Simulation summary

3C-CSi, complex of O on the C site and C on the Si site, 3C polytype, charge +1, spin 1/2, about C3v symmetry, nucleus: C with 4 Si at 1.87 to 1.89 Å, 3.55 Å from the atom with the most spin, mean of 3 alike
functional: r2SCAN on HSE06 geometries
remark: in a test radical the isotropic part was over 25% off the all-electron value
isotropic ¹³C hyperfine coupling constant: 7.74 MHz
dipolar ¹³C hyperfine coupling constant T (A∥ = a_iso + 2T): 0.19 MHz

diamond (C), Sn-vacancy complex, charge -1, spin 1/2, about C2h symmetry, nucleus: C with 4 C at 1.52 to 1.56 Å, 1.52 Å from the atom with the most spin, mean of 4 alike
functional: PBEsol on HSE06 geometries
remark: not a gapped ground state in this method
isotropic ¹³C hyperfine coupling constant: -4.29 MHz
dipolar ¹³C hyperfine coupling constant T (A∥ = a_iso + 2T): 0.95 MHz
site spin magnetisation (Voronoi-cell integration): 0.005 electrons